Computed values

Sr₂Li₂Ge₃ (Cmcm) by r2SCAN+rVV10 => net magnetization 0.0 μ_B/atom